Calculated properties

- hydrogenated amorphous silicon carbonitride (SiCN:H) with 21% H (modelled as Si46N32C26H28), reaction Si-N + H2 → Si-H + H-N of one molecule with one Si-N bond, at one 1.87 Å bond picked for a low transition state, with the attacked Si bonded to 3 N and 1 C, and the leaving N to 3 Si at angles of 108° and 133° to the bond, with the molecule beside it, before it reacts: r2SCAN+rVV10 (remark: the glass is a bond-switching model) distance between the attacked Si and the leaving N 1.92 Å, separation between the Si under attack and the incoming molecule's attacking H 1.92 Å, H(attacking)–H(transferred) distance 0.76 Å, separation between the departing nitrogen and the hydrogen being transferred 1.98 Å